Computed values

interstitial H near the interface of orthorhombic Hf0.5Zr0.5O2(100) on amorphous SiO2, 4.1 Å into the orthorhombic Hf0.5Zr0.5O2 from interface 2, bonded to 1 O at charge +1, bonded to 1 Hf + 2 Zr at charge -1, Fermi level at the VBM of orthorhombic Hf0.5Zr0.5O2, against H2 molecules / HISS (remark: one site in one model; not checked against measurements) / formation energy of the defect with charge q = -1: 5.85 eV
self-trapped holes (a peroxide at charge +2) in amorphous InGaZnO4 of low density (4.75 g/cm³), on atoms within a few Å of an O site at the top of the valence band, originally bonded to Zn at 1.92 Å, Zn at 1.94 Å, In at 2.12 Å, Fermi level at the conduction band minimum, against the perfect film / HSE06 (relaxed in HSE06) (remark: a learned potential made the glass; not checked against measurements, and a related check on crystals missed; one site in one model; includes a lasting rearrangement of the glass) / formation energy at charge +2: 3.65 eV
surface-bound SiH2N(CH3)2 on silicon-terminated NiSi2(111) / optB88-vdW//rev-vdW-DF2 (remark: the same calculation in rev-vdW-DF2 missed its lab check) / formation energy (gas-phase reference states: CH4, NH3, SiH4, H2): 0.48 eV
O-site F in amorphous Ga-Zn mixed oxide ([Ga]:[Zn] = 1:5), on O site, pre-defect bond distances 1.82 Å to Ga and 1.94/2.07/2.11 Å to Zn, EC − EF = 0, w.r.t. ½F2 and ½O2 / DFT (r2SCAN) (remark: a learned potential made the glass; not checked against measurements; one site in one model) / formation energy at charge +1: -0.84 eV
H_i near the a-Al2O3/a-InGaZnO4 interface, d = 1.7 Å from interface 1 into a-InGaZnO4, bonding: 1 O (q = +1), 2 In (q = -1), EF = VBM of a-InGaZnO4, reference: molecular H2 / hybrid DFT (HSE06) (remark: one site in one model; its depth differs with its charge; not checked against measurements) / formation energy of the defect with charge q = -1: 3.08 eV
RhCl(PF3) adsorbed on Rh(111) precovered with 6.0 N per nm², 1.01 nm² cell / rev-vdW-DF2 (remark: this method missed its lab check on clean surfaces; the layer has a lower arrangement that the search missed) / formation energy E_f with respect to solid rhodium and gaseous HCl, HF, PH3 and H2: -2.85 eV / ΔE_ads relative to the clean surface (positive = weaker adsorption): 0.35 eV
O2 molecule at an interstitial site in amorphous InGaZnO with an In:Ga:Zn ratio of 1:1:2, at a site next to a void, relaxing in charge state 0 to triplet O2 with one O not bonded to any metal and the other bonded to Zn at 2.46 Å, Fermi level at the CBM, relative to O2 gas / DFT (r2SCAN) (remark: a learned potential made the glass; not checked against measurements, and a related check on crystals missed; without dispersion; one site in one model) / formation energy at charge 0: 0.32 eV / formation energy at charge -1: 0.18 eV / formation energy at charge -2: -0.03 eV
Ti(C6H6) adsorbed on Si-terminated TiSi(210) (axes b < c < a) / RPBE//rev-vdW-DF2 (remark: the same calculation in rev-vdW-DF2 missed its lab check) / E_form (ref. Ti(s), CH4(g), H2(g)): 6.80 eV
CNH on the (111) surface of nickel / optB88-vdW//rev-vdW-DF2 (remark: the same calculation in rev-vdW-DF2 missed its lab check) / formation energy E_f with respect to gaseous CH4, NH3 and H2: 1.56 eV
Al/Ir-terminated IrAl(110) with adsorbed cyclo-CCCH2CHCHCHCHCH / optB88-vdW//rev-vdW-DF2 (remark: the same calculation in rev-vdW-DF2 missed its lab check) / formation energy w.r.t. CH4(g) + H2(g): 8.34 eV
HCO adsorbed on F-precovered Mo(110) with 10.7 F atoms per nm², 1.12 nm² surface supercell / r2SCAN+rVV10//rev-vdW-DF2 (remark: the same calculation in rev-vdW-DF2 missed its lab check on clean surfaces; the layer rearranges into a higher form than its reference, and a lower one may exist; the layer has a lower arrangement that the search missed) / formation energy E_f with respect to gaseous CH4, H2O and H2: 0.40 eV / ΔE_ads relative to the clean surface (positive = weaker adsorption): 0.15 eV
NH2 coadsorbed with EtCp on Ru(0001) (EtCp preadsorbed at 1.3 nm⁻²), 1.59 nm² surface supercell / r2SCAN+rVV10//rev-vdW-DF2 (remark: the same calculation in rev-vdW-DF2 missed its lab check on clean surfaces) / formation energy w.r.t. NH3(g) + H2(g): -0.65 eV
Ta(CH3)2Cl adsorbed on Si-terminated TaSi2(10-12) / rev-vdW-DF2 (remark: this method missed its lab check; the surface itself rearranges) / formation energy relative to Ta(s), CH4(g), HCl(g) and H2(g): -0.55 eV
CCHCHCCHCO adsorbed on Ir(111) / optB88-vdW//rev-vdW-DF2 (remark: the same calculation in rev-vdW-DF2 missed its lab check) / formation energy E_f with respect to gaseous CH4, H2O and H2: 6.30 eV
oxygen interstitial close to the SiO2/Si3N4 interface, 5.5 Å into the amorphous SiO2 from interface 1, bonded to 2 Si at charge 0, bonded to 2 Si at charge -2, Fermi level at the VBM of amorphous Si3N4, against O2 molecules / hybrid DFT (HSE06) (remark: one site in one model; the defect moves or rebonds away from this site; not checked against measurements) / formation energy of the defect with charge q = 0: 1.12 eV
V_O defect in the interface region of a-SiO2 on a-InGaZnO4, 2.2 Å deep in a-InGaZnO4 from interface 2, bonded to 1 Ga and 2 Zn, for EF at the valence band edge of a-InGaZnO4 and O2 molecules as the reservoir / DFT (r2SCAN) (remark: one site in one model; not checked against measurements) / formation energy of the defect with charge q = +1: 2.66 eV / formation energy of the defect with charge q = 0: 3.83 eV
H_i near the a-HfO2/a-SiO2 interface, host a-SiO2, depth from interface 2: 0.5 Å, bonded neighbors: 1 O at q = +1, 1 Si at q = -1, Fermi level: VBM of a-HfO2, reservoir: H2 molecules / HISS (remark: one site in one model; the H stays a proton, with its electrons on the stack's own atoms; not checked against measurements) / formation energy of the defect with charge q = 0: 2.11 eV
Cl on O's site in amorphous Ga2O3, at an O site originally bonded to Ga at 1.90 Å, Ga at 1.90 Å, Ga at 1.98 Å, Fermi level at the conduction band minimum, against ½Cl2 and ½O2 / hybrid DFT (HSE06) (remark: a learned potential made the glass; not checked against measurements; one site in one model) / formation energy at charge +1: 3.28 eV / formation energy at charge -1: 3.74 eV
N on O's site in amorphous In-Ga-Zn oxide (In:Ga:Zn = 2:1:2), at an O site originally bonded to Zn at 1.96 Å, In at 2.10 Å, In at 2.18 Å, In at 2.33 Å, Fermi level at the conduction band minimum, against ½N2 and ½O2 / DFT (r2SCAN) (remark: a learned potential made the glass; not checked against measurements, and a related check on crystals missed; one site in one model; may include the glass's own relaxation; includes a lasting rearrangement of the glass) / formation energy at charge +1: 4.75 eV
Ti(CH3C(CH3)O)* on Al-terminated Al3Ti(110) / rev-vdW-DF2 (remark: this method missed its lab check) / formation energy relative to Ti(s), CH4(g), H2O(g) and H2(g): 1.39 eV
CH2C on N/Ti-terminated TiN(100) / optB88-vdW//rev-vdW-DF2 (remark: the same calculation in rev-vdW-DF2 missed its lab check) / formation energy w.r.t. CH4(g) + H2(g): 3.23 eV
cyclo[CCCHCHCHCH] on Si-terminated C54 TiSi2(111) / rev-vdW-DF2 (remark: this method missed its lab check) / formation energy w.r.t. CH4(g) + H2(g): 6.30 eV
MoO(NH)Cl4 on Mo/N-terminated β-Mo2N(001) / rev-vdW-DF2 (remark: this method missed its lab check) / formation energy E_f with respect to solid molybdenum and gaseous HCl, NH3, H2O and H2: -5.69 eV
O2 molecule at an interstitial site in amorphous InGaZnO with an In:Ga:Zn ratio of 2:3:1, at a site next to a void, relaxing in charge state 0 to triplet O2 with one O not bonded to any metal and the other bonded to Zn at 2.21 Å, Fermi level at the CBM, relative to O2 gas / HISS (remark: a learned potential made the glass; not checked against measurements, and a related check on crystals missed; without dispersion; one site in one model) / formation energy at charge 0: 1.83 eV / formation energy at charge -1: 0.12 eV / formation energy at charge -2: -0.86 eV